| Formula | Theory | Remark | Log10 of the backward rate constant in s⁻¹ (300 °C, per site at unit coverages) |
|---|---|---|---|
| reaction TiF* + H* → Ti* + HF* on Al-terminated γ-TiAl(110) | harmonic transition-state theory on RPBE//rev-vdW-DF2 | the saddle is only one stage's, and another may be higher; DFT didn't follow the whole path | 12.0 |